Simulation summary

formula, space group, system, method, remark, vacuum work function [eV], experiment
CoAl3, R-3m, "(11-20) surface, 5.6 Å film", r²SCAN, doubtful, 4.17, -
Ca₂N (dicalcium nitride), R3̄m, "(112̄0) surface plane, thickness t = 5.3 Å", r²SCAN+rVV10, -, 2.44, Ca2N (R-3m): work function = 2.6 eV (plane perpendicular to the anionic electron layer)
NbSe₂ (niobium diselenide), P6₃/mmc, "two-dimensional crystal, N = 2 layers", LDA, doubtful, 5.81, -
Ta₂V₃Si, P6₃/mmc, "(101̄0) surface plane, thickness t = 8.6 Å", GGA-PBE, -, 4.31, -
LiTlGe, P6₃mc, "(101̄0) surface plane, thickness t = 3.9 Å", GGA-PBEsol, -, 3.91, -
W₂Mo₅, -, "thin (001)-oriented layer, t_film ≈ 10 Å, surface ∥ parent {411}_cubic, outermost Mo → Ta", optB88-vdW, -, 3.86, -
rocksalt lead sulfide, -, "(1 1 0) surface plane, thickness t = 10.6 Å", GGA-PBEsol, -, 4.41, PbS (Fm-3m): work function = 4.8 eV
ZnAuGe2, Pmn21, "(100) surface, 4.0 Å film", revPBE, -, 4.06, -
TiSnSSe₃, -, "phosphorus replacing sulfur (P_S) in a sheet, 1 in every 6 substituted", r²SCAN, -, 6.03, -
marcasite lithium superoxide, Pnnm, "(0 0 1) surface plane, thickness t = 6.6 Å", GGA-PBEsol, -, 4.83, -
WMo, Cmmm, "(1 0 0) surface plane, thickness t = 6.3 Å", GGA-PBEsol, -, 4.10, -
VB (vanadium monoboride), Fm3̄m, "(1 1 0) surface plane, thickness t = 9.1 Å", GGA-PBE, -, 4.28, -